formula & symmetry & case & method & electronic density of states near the Fermi level (within about 0.2 eV) [states/eV per atom] \\
\hline
trigonal TaMoCN(11$\bar{2}$0) slab & P3m1 & 5.8 Å film & PBEsol & 0.415 \\